With HSE06 hybrid DFT, we obtain for a Mn atom occupying a Hf lattice site in ZrHfO₄ in P2₁ (alloy with an ordered atomic arrangement) (remark: this method missed its lab check on levels) a zero-phonon transition energy for electron capture by the q = -1 defect of 3.01 eV, a reorganisation energy λ for electron capture by a centre of charge -1 of 1.53 eV, an avg. phonon energy (e⁻ capture at q = -1) of 68 meV, a lower limit on the Huang–Rhys factor for electron capture by a center of charge -1 of 22.5, a classical electron capture barrier ΔEb (initial charge -1) of 0.36 eV and an emission peak energy for radiative electron capture in charge state -1 of 1.48 eV.

Calculations on interstitial Co in zinc-blende ZnS in F-43m with r2SCAN with HSE06 band edges (remark: a lower state may be missing) yield a zero-phonon transition energy for electron capture by the q = +2 defect of 2.55 eV, a reorganisation energy λ for electron capture by a centre of charge +2 of 0.49 eV and a luminescence band width at 300 K for capture of an electron by the defect with charge +2 of 0.39 eV.

Calculations on a Ba atom occupying a Dy lattice site in bixbyite Dy₂O₃ (lattice site of multiplicity 8 and Wyckoff letter a, bonded to 6 O, bond lengths averaging 2.28 Å) with r2SCAN with HSE06 band edges + a polaron self-interaction correction (remark: a charge may not be stable; this method missed its lab check on levels) yield a zero-phonon transition energy for electron capture by the q = 0 defect of 4.35 eV, a reorganisation energy λ for electron capture by a centre of charge 0 of 1.13 eV, an avg. phonon energy (e⁻ capture at q = 0) of 49 meV, a lower limit on the Huang–Rhys factor for electron capture by a center of charge 0 of 23.0, a classical electron capture barrier ΔEb (initial charge 0) of 2.30 eV and a luminescence band width at 300 K for capture of an electron by the defect with charge 0 of 0.64 eV.

Calculations on interstitial Mo in Al7BN8 in Cm (an ordered alloy) with r2SCAN with HSE06 band edges (remark: a lower state may be missing) yield a zero-phonon transition energy for electron capture by the q = +1 defect of 2.67 eV, a reorganisation energy λ for electron capture by a centre of charge +1 of 0.69 eV, an avg. phonon energy (e⁻ capture at q = +1) of 99 meV, a lower limit on the Huang–Rhys factor for electron capture by a center of charge +1 of 7.0, a classical electron capture barrier ΔEb (initial charge +1) of 1.42 eV and a luminescence band width at 300 K for capture of an electron by the defect with charge +1 of 0.63 eV.

With DD-RSH-CAM, we obtain for a Re atom occupying a Ga lattice site in AlGa₇As₈ in F4̄3m (ordered compound, not a random alloy, Wyckoff site 4a, 4 × As at d_avg = 2.46 Å) a zero-phonon transition energy for electron capture by the q = +1 defect of 1.36 eV, a reorganisation energy λ for electron capture by a centre of charge +1 of 0.06 eV, an emission peak energy for radiative electron capture in charge state +1 of 1.30 eV and a luminescence band width at 300 K for capture of an electron by the defect with charge +1 of 0.13 eV.

With HSE06 hybrid DFT, we obtain for interstitial Co in 1T-HfS2 in P-3m1 (remark: a lower state may be missing; this method missed its lab check on levels) a zero-phonon transition energy for hole capture by the q = +1 defect of 0.97 eV, an E_rel (h⁺ capture at q = +1) of 0.45 eV, a mean energy of the phonons coupled to hole capture by a centre of charge +1 of 24 meV, a lower limit of the Huang-Rhys parameter for hole capture at q = +1 of 19.0, a classical activation barrier to radiationless hole capture at a centre of charge +1 of 0.15 eV and an emission peak energy for radiative hole capture in charge state +1 of 0.52 eV.

Calculations on an Au interstitial in normal spinel Al₂MgO₄ with DD-RSH-CAM (remark: a lower state may be missing; this method missed its lab check on levels) yield a zero-phonon transition energy for electron capture by the q = +2 defect of 6.29 eV, a reorganisation energy λ for electron capture by a centre of charge +2 of 1.25 eV, an avg. phonon energy (e⁻ capture at q = +2) of 80 meV, a classical electron capture barrier ΔEb (initial charge +2) of 5.08 eV, an emission peak energy for radiative electron capture in charge state +2 of 5.04 eV and a luminescence band width at 300 K for capture of an electron by the defect with charge +2 of 0.78 eV.

With DD-RSH-CAM, we obtain for a P interstitial in Zn₄SeS₃ in P4̄3m (alloy with an ordered atomic arrangement) (remark: a lower state may be missing; this method missed its lab check on levels) a zero-phonon transition energy for electron capture by the q = +1 defect of 2.05 eV and a reorganisation energy λ for electron capture by a centre of charge +1 of 2.03 eV.

Calculations on W on Zn's site in Zn2SnO4 in P4122 (on the 4a site with 6 O neighbours at a mean 2.13 Å) with r2SCAN with HSE06 band edges (remark: a lower state may be missing; an unsure finite-size correction) yield a zero-phonon transition energy for electron capture by the q = +4 defect of 1.95 eV, a reorganisation energy λ for electron capture by a centre of charge +4 of 0.80 eV, an avg. phonon energy (e⁻ capture at q = +4) of 68 meV, a lower limit on the Huang–Rhys factor for electron capture by a center of charge +4 of 11.7, a classical electron capture barrier ΔEb (initial charge +4) of 0.42 eV and a luminescence band width at 300 K for capture of an electron by the defect with charge +4 of 0.59 eV.

With r2SCAN with HSE06 band edges, we obtain for Sb on Ga's site in GaAl3P4 in P-43m (an ordered alloy) a zero-phonon transition energy for electron capture by the q = +2 defect of 1.22 eV, a reorganisation energy λ for electron capture by a centre of charge +2 of 0.25 eV, an avg. phonon energy (e⁻ capture at q = +2) of 41 meV, a lower limit on the Huang–Rhys factor for electron capture by a center of charge +2 of 6.2, a classical electron capture barrier ΔEb (initial charge +2) of 0.92 eV and a luminescence band width at 300 K for capture of an electron by the defect with charge +2 of 0.30 eV.

Calculations on an Ir atom occupying a Ga lattice site in zinc-blende GaSb in F4̄3m with r2SCAN+rVV10 with HSE06 band edges (remark: an unsure finite-size correction) yield a zero-phonon transition energy for hole capture by the q = -1 defect of 0.62 eV, an E_rel (h⁺ capture at q = -1) of 0.09 eV, a mean energy of the phonons coupled to hole capture by a centre of charge -1 of 18 meV, a lower limit of the Huang-Rhys parameter for hole capture at q = -1 of 4.9, a classical activation barrier to radiationless hole capture at a centre of charge -1 of 0.77 eV and a FWHM at 300 K of the luminescence from hole capture by a centre of charge -1 of 0.16 eV.

With r2SCAN with HSE06 band edges, we obtain for a H interstitial in diamond cubic Si a zero-phonon transition energy for hole capture by the q = -1 defect of 0.77 eV.

Calculations on interstitial Ta in rhombohedral LaAlO3 in R-3c with DD-RSH-CAM (remark: a lower state may be missing; the guest may have taken a host atom's site; an unsure finite-size correction; this method missed its lab check on levels) yield a zero-phonon transition energy for hole capture by the q = +4 defect of 4.01 eV, an E_rel (h⁺ capture at q = +4) of 0.97 eV, a mean energy of the phonons coupled to hole capture by a centre of charge +4 of 64 meV, a lower limit of the Huang-Rhys parameter for hole capture at q = +4 of 15.1, a classical activation barrier to radiationless hole capture at a centre of charge +4 of 2.39 eV and an emission peak energy for radiative hole capture in charge state +4 of 3.04 eV.

With r2SCAN+rVV10 with HSE06 band edges, we obtain for a Ni interstitial in 2H-MoTe₂ in P6₃/mmc (remark: a lower state may be missing) a zero-phonon transition energy for electron capture by the q = +1 defect of 0.88 eV, a reorganisation energy λ for electron capture by a centre of charge +1 of 0.05 eV and a luminescence band width at 300 K for capture of an electron by the defect with charge +1 of 0.12 eV.

Calculations on a W atom occupying an Al lattice site in Al₃InP₄ in P4̄3m (alloy with an ordered atomic arrangement) with r2SCAN with HSE06 band edges yield a zero-phonon transition energy for hole capture by the q = 0 defect of 1.57 eV, an E_rel (h⁺ capture at q = 0) of 0.18 eV, a mean energy of the phonons coupled to hole capture by a centre of charge 0 of 40 meV, a lower limit of the Huang-Rhys parameter for hole capture at q = 0 of 4.4, a classical activation barrier to radiationless hole capture at a centre of charge 0 of 2.76 eV and a FWHM at 300 K of the luminescence from hole capture by a centre of charge 0 of 0.25 eV.

With r2SCAN+rVV10 with HSE06 band edges, we obtain for a Mo atom occupying a Cd lattice site in CdMg₃Te₄ in P4̄3m (alloy with an ordered atomic arrangement) a zero-phonon transition energy for hole capture by the q = 0 defect of 1.94 eV, an E_rel (h⁺ capture at q = 0) of 0.21 eV, a mean energy of the phonons coupled to hole capture by a centre of charge 0 of 29 meV, a lower limit of the Huang-Rhys parameter for hole capture at q = 0 of 7.3, a classical activation barrier to radiationless hole capture at a centre of charge 0 of 3.62 eV and a FWHM at 300 K of the luminescence from hole capture by a centre of charge 0 of 0.26 eV.

Calculations on an Ag atom occupying an Al lattice site in Al₃YN₄ in Cm (ordered compound, not a random alloy, Wyckoff site 2a, 4 × N at d_avg = 1.96 Å) with HSE06 hybrid DFT yield a zero-phonon transition energy for electron capture by the q = -1 defect of 2.39 eV, a reorganisation energy λ for electron capture by a centre of charge -1 of 0.55 eV, an avg. phonon energy (e⁻ capture at q = -1) of 67 meV, a lower limit on the Huang–Rhys factor for electron capture by a center of charge -1 of 8.2, a classical electron capture barrier ΔEb (initial charge -1) of 1.54 eV and an emission peak energy for radiative electron capture in charge state -1 of 1.84 eV.

Calculations on a Pb atom occupying an Al lattice site in Al₂SbAs in P4̄m2 (alloy with an ordered atomic arrangement) with DD-RSH-CAM (remark: this method missed its lab check on levels) yield a zero-phonon transition energy for hole capture by the q = 0 defect of 1.11 eV, an E_rel (h⁺ capture at q = 0) of 0.24 eV, a mean energy of the phonons coupled to hole capture by a centre of charge 0 of 23 meV, a lower limit of the Huang-Rhys parameter for hole capture at q = 0 of 10.4, a classical activation barrier to radiationless hole capture at a centre of charge 0 of 0.79 eV and an emission peak energy for radiative hole capture in charge state 0 of 0.87 eV.

With HSE06 hybrid DFT, we obtain for Ir on Ge's site in cristobalite-like GeSe2 in I-42d a zero-phonon transition energy for electron capture by the q = 0 defect of 1.26 eV, a reorganisation energy λ for electron capture by a centre of charge 0 of 0.30 eV, an avg. phonon energy (e⁻ capture at q = 0) of 20 meV, a lower limit on the Huang–Rhys factor for electron capture by a center of charge 0 of 15.2, a classical electron capture barrier ΔEb (initial charge 0) of 0.78 eV and an emission peak energy for radiative electron capture in charge state 0 of 0.96 eV.